Calculations on hexagonal Mg14AlSi (P-6m2) with r2SCAN meta-GGA yield a resistivity times mean free path along worst axis of 14.7 ×10⁻¹⁶ Ω m².
With r2SCAN meta-GGA, we obtain for LaNiPdGa (P-3m1) a resistivity times mean free path along worst axis of 22.3 ×10⁻¹⁶ Ω m².
With r2SCAN meta-GGA, we obtain for Mn6Si5 (Ibam) a resistivity times mean free path along worst axis of 31.8 ×10⁻¹⁶ Ω m² and a spin polarisation of current of 42 %.
With r2SCAN meta-GGA, we obtain for In13Sn3 (Amm2) a resistivity times mean free path along worst axis of 13.1 ×10⁻¹⁶ Ω m².
Calculations on BaNiZr2N4 (Cmcm) with r2SCAN meta-GGA yield a resistivity times mean free path along worst axis of 320 ×10⁻¹⁶ Ω m².
With r2SCAN meta-GGA, we obtain for tetragonal VFePd2 (P4/mmm) a resistivity times mean free path along worst axis of 18.1 ×10⁻¹⁶ Ω m² and a spin polarisation of current of -14 %.
With r²SCAN+rVV10, we obtain for tetragonal AcCuSb2 (P4/nmm) a resistivity times mean free path along worst axis of 186 ×10⁻¹⁶ Ω m².
Calculations on orthorhombic YNi3Ga2 (Cmmm) with r2SCAN meta-GGA yield a resistivity times mean free path along worst axis of 9.90 ×10⁻¹⁶ Ω m².
With r2SCAN meta-GGA, we obtain for tetragonal Sc2Ni2Zn (P4/mbm) a resistivity times mean free path along worst axis of 12.0 ×10⁻¹⁶ Ω m².
With r2SCAN meta-GGA, we obtain for monoclinic HfZr5P6 (C2/m) a resistivity times mean free path along worst axis of 11.7 ×10⁻¹⁶ Ω m².
With r2SCAN meta-GGA, we obtain for rhombohedral CrMnGaC (R3m) a resistivity times mean free path along worst axis of 508 ×10⁻¹⁶ Ω m².
Calculations on Y5InSe4 (I4/m) with r²SCAN+rVV10 yield a resistivity times mean free path along worst axis of 26.8 ×10⁻¹⁶ Ω m².